At the MACE-MPA-0 (machine-learned potential) level, LiSe₂Zr in P3̄m1, trigonal (-1.5% strain applied along the [0001] axis) (remark: without LO-TO splitting) shows a top zone-centre optical mode of 318 cm-1. At the DFT-LDA level, C₂InSnY₆ in Fm3̄m, cubic (remark: without LO-TO splitting) shows a top zone-centre optical mode of 500 cm-1. At the r2SCAN meta-GGA level, LaPd₂Ti in P4/mmm, tetragonal shows a theoretical E_g of 0.00 eV. At the r2SCAN meta-GGA level, CV₆Zn₂ in Immm, orthorhombic (in the V₆Al₂C lattice) shows a density of electronic states g(E) within roughly 0.2 eV on either side of the Fermi level of 0.599 states/eV per atom.